Simulation summary

* Zn2SSe (P-4m2): r2SCAN+D3(BJ)-ATM heat of formation -0.92 eV/atom
* ordered chalcopyrite ZnSnP2, under uniaxial strain of +3% in the [001] direction: PBE0@PBE calculated lowest direct bandgap 2.138 eV [observed: unstrained ZnSnP2 (I-42d): band gap 1.45 eV (298 K)]
* CrVO4 (Cmmm): LDA mass density 5.006 g cm⁻³, average nearest-neighbour interatomic distance 1.882 Å, a 6.246 Å, unit-cell edge length b 6.302 Å, c lattice constant 2.814 Å, mean distance d_avg of the 6 nearest atoms from the Cr site 1.882 Å
* YScN2 (R-3m): LDA mean atomic volume 12.4 Å³ per atom
* LaYSc2O6 (P4/mmm), using the LaYAl2O6 cell parameters: r2SCAN calculated band gap 2.89 eV
* HfW2N3 (P2/m): r2SCAN (remark: doubtful) heat of formation -0.52 eV/atom
* Cs2CuF6 (Fm-3m), (001) in-plane biaxial strain of -3%: PW91 maximum spin magnetic moment on a single atom 0.433 μ_B, energy difference ΔE with respect to the unstrained lattice 0.719 meV per atom, average in-plane stress (σxx + σyy)/2 (tensile > 0) -0.579 GPa
* AlBN2 (P3m1): CHGNet 0.3.0 (machine-learned potential) min. optical phonon freq. at Γ (imag. as negative) 176.1 cm^-1
* TaAsCl (R3m): rev-vdW-DF2 calculated band gap 0.00 eV
* Zr3TiO8 (I-42m), (001) in-plane biaxial strain of +1.5%: PBE (remark: doubtful) electron band mass 1.53 mₑ
* MgGeN2 (R-3m): PBE mean atomic volume 9.7 Å³ per atom
* GeWO5 (Pmma): PBEsol (remark: doubtful) DOS within ~0.4 eV of EF 0.176 states/eV per atom
* PbGeSe3 (P3m1), -3% biaxial strain in the (0001) plane: rVV10 DOS within ~0.2 eV of EF 0.373 states/eV per atom, energy difference ΔE with respect to the unstrained lattice 8.583 meV per atom, average in-plane stress (σxx + σyy)/2 (tensile > 0) -1.735 GPa
* CdCl2-type NiCl2 (R-3m): r2SCAN+rVV10 (remark: without LO-TO splitting) highest phonon wavenumber at q = 0 (without LO–TO splitting) 277 cm^-1
* Cs2NaLaF6 (Fm-3m): PBE mass density 4.312 g cm⁻³, average nearest-neighbour interatomic distance 2.534 Å, a 9.414 Å, mean distance d_avg of the 6 nearest atoms from the La site 2.329 Å
* Al4TeSeS2 (P3m1): PET-MAD-S 1.6+D3(BJ) (machine-learned potential) mean atomic volume 24.6 Å³ per atom
* normal spinel MnGa2O4: PET-OMat-S (machine-learned potential) modulus of rigidity (Hill average) 48.32 GPa, Hill-averaged Young's modulus 131.4 GPa, Hill-averaged Poisson ratio 0.360, polycrystalline longitudinal elastic wave velocity vl 6.388 km s⁻¹, isotropic aggregate VS 2.987 km s⁻¹, ΘD (elastic) 445.9 K
* Sc4GaN5 (C2/m): PBE (remark: without LO-TO splitting) highest phonon wavenumber at q = 0 (without LO–TO splitting) 604 cm^-1
* SnSi2 (P-3m1): LAK calculated band gap 0.49 eV
* Ti3Co3GeSi2 (P-6): BLYP (remark: doubtful: it includes the strain energy of another functional's geometry) heat of formation -0.54 eV/atom
* YAgSTe (Pmm2), +1% biaxial strain in the (001) plane: r2SCAN electron band mass 0.41 mₑ
* Hf3Co3GeSi2 (P-62m): r2SCAN (remark: doubtful) net spin moment 0.17 Bohr magnetons per atom
* TaWMo2N4 (P3m1): PET-OMat-S (machine-learned potential) elastic stiffness coefficient c44 215.8 GPa
* HfZrS4 (P2/m): PBE+D3(BJ) mass density 5.088 g cm⁻³, average nearest-neighbour interatomic distance 2.539 Å, a 5.735 Å, unit-cell edge length b 3.615 Å, c lattice constant 6.263 Å, conventional unit-cell parameter β 90.01 °
* Ga4PAsSb2 (R3m): SevenNet-l3i5 (machine-learned potential) heat of formation -0.22 eV/atom
* TiRuO3 (R3c), -3% biaxial strain in (0001), no Poisson relaxation: r2SCAN average nearest-neighbour interatomic distance 1.936 Å, shortest O–neighbor distance in the first coordination shell 1.919 Å, longest O bond length in the first coordination shell 2.065 Å
* EuCa2Ge3O9 (P-1): PBE+U mean atomic volume 15.4 Å³ per atom
* SnPbSeTe (P4/mmm), under uniaxial strain of -3% in the [001] direction: PET-OMAD-S (machine-learned potential) mean atomic volume 29.1 Å³ per atom
* Pb2CuZnO4 (P4/mmm): MACE-MPA-0 (machine-learned potential) mean atomic volume 16.3 Å³ per atom
* Mg4SeTe3 (P-4m2), +1.5% biaxial strain in (100), no Poisson relaxation: TPSS calculated lowest direct bandgap 2.239 eV
* HfZrCN (P2/m): rev-vdW-DF2 DOS within ~0.2 eV of EF 0.253 states/eV per atom
* AgH4YO4 (P2/m): PBE+D3(BJ) calculated lowest direct bandgap 1.711 eV